## ScMgTlCl6 [No. 163]
r2SCAN+rVV10 results
rigidity modulus: 9.0 GPa
Young's modulus E: 23.9 GPa
Poisson's ratio: 0.32
density ρ: 3.22 g/cm3
B: 19.1 GPa
universal elastic anisotropy index: 2.6

## Tl2InAt3 [Immm]
r2SCAN shifted to the HSE06 gap+SOC results
calculated onset–gap separation (E_onset − E_gap): 0.04 eV
direct-transition absorption onset at α = 10 × 10⁴ cm⁻¹: 1.90 eV
absorption coefficient at 589 nm from direct transitions: 18 per μm
η_max of an ideal 0.5 μm thick solar cell (direct transitions only): 31.5 %

## Mg12RhIn3 [P4/mmm]
DFT-r2SCAN results
atomic volume: 21 Å^3/atom

## SnMn2Cl6 [No. 162]
r2SCAN+U+rVV10 results
CBM effective mass: 1.40 m_e

## Ge5TeSe4 [C2/m]
DFT-r2SCAN results
C46: -18.7 GPa

## CH3EuO7S [P43], 151Eu Mössbauer spectrum
r2SCAN+rVV10 results
chemical isomer shift of europium with respect to EuF3: 0.4 mm/s

## TaCo2Te6 [No. 12]
r2SCAN+rVV10 results
Co 3d partial density of states at the Fermi level per eV per Co atom: 0.26
Ta 5d partial density of states at the Fermi level per eV per Ta atom: 0.14
Te 5s partial density of states at the Fermi level per eV per Te atom: 0.004
Te 5p partial density of states at the Fermi level per eV per Te atom: 0.20

## AuAgI6 [No. 2]
r2SCAN+rVV10 results
atomic volume: 40 Å^3/atom

## PtK2Cl4 [No. 123]
r2SCAN+rVV10 results
calculated bandgap: 2.1 eV

## YMgAl2 [P4/mmm]
DFT-r2SCAN results
compression modulus: 67 GPa

## PdRuNb2 [No. 123]
DFT-r2SCAN results
enthalpy of formation: -0.2 eV atom⁻¹

## Tl2AsOF5 [No. 107]
r2SCAN+rVV10 results
Tl 6s orbital occupancy per atom: 1.9
barycentre of the filled part of the Tl 6s band referenced to the valence band edge E_v: -2.57 eV
Tl 6p orbital occupancy per atom: 0.4
barycentre of the filled part of the Tl 6p band referenced to the valence band edge E_v: -3.83 eV
As 4s orbital occupancy per atom: 0.6
barycentre of the filled part of the As 4s band referenced to the valence band edge E_v: -10.47 eV

## Cd2UOsO8 [Cmmm]
DFT-HSE06 results
calculated bandgap: 1.4 eV

## Cs2Au3H6 [C2/m]
DFT-r2SCAN results
dip position in the reflection spectrum: 550 nm
minimum reflectance of the dip: 13 %

## L12 Pt3Mn [No. 221]
DFT-r2SCAN results
density of states at the Fermi level: 0.72 per eV per atom

## In3Au2AgY2Sr [No. 38]
DFT-r2SCAN results
compression modulus: 72 GPa

## C6H4N2S2 [No. 14]
r2SCAN+rVV10 results
effective mass of electrons along the crystallographic b axis: 1.7 m_e
electron mass in a direction 3° away from the perpendicular to the b–c plane: 7.0 m_e
effective electron mass at 3° to the c direction: 11 m_e

## Co4LuBaO7 [No. 33]
r2SCAN+U results
average QTAIM atomic volume of Ba: 24.2 Å^3
average QTAIM atomic volume of Lu: 11.8 Å^3
average QTAIM atomic volume of Co: 10.5 Å^3
average QTAIM atomic volume of O: 13.7 Å^3

## PuIn2O6 [No. 136]
r2SCAN+U results
magnetic moment on the plutonium atom: 2.23 Bohr magnetons

## YB [No. 166]
r2SCAN+rVV10 results
enthalpy of formation: -0.4 eV atom⁻¹

## Mo2NiTlO8 [No. 164]
DFT-HSE06 results
calculated E_g^dir: 1.16 eV
calculated band-gap energy (incl. SOC): 0.85 eV

## CuPt4Sc5 [No. 123]
DFT-r2SCAN results
mean Bader effective charge Q_B of Sc: 1.65 e
mean Bader effective charge Q_B of Pt: -1.73 e
mean Bader effective charge Q_B of Cu: -1.33 e

## AgSbSe2 [No. 15]
r2SCAN+rVV10 results
E_hull: 0.0 meV atom⁻¹
cohesive energy (E_coh): 3.07 eV atom⁻¹
density ρ: 6.52 g/cm3
formation energy per atom including spin-orbit coupling: -0.221 eV atom⁻¹
experiment: AgSbSe2 (Fm-3m): formation enthalpy = -91 kJ/mol, or -0.236 eV/atom (298 K, EMF); AgSbSe2 (halite, Fm-3m): density = 6.6 g/cm³

## La3PSe2 [No. 15]
r2SCAN+rVV10 results
hyperbolic bandwidth: 0.00 eV
average interband ε₂ between 800 and 2500 nm: 2.5